Simulation summary

## the gas-phase reaction Si(allyl)F3 → SiF3 + allyl
PBE0-D3(BJ) results
shortest Si-C distance to the leaving ligand in the reactant: 1.841 Å
longest silicon-carbon distance to the departing ligand in the reactant: 3.729 Å
sum of Wiberg-Mayer bond orders to the leaving ligand: 0.85
relaxed force constant of the dissociating bond: 312 N/m
QTAIM charge of the leaving ligand in the reactant: -0.66 e
vertical electronic dissociation energy (unrelaxed fragments): 413 kJ/mol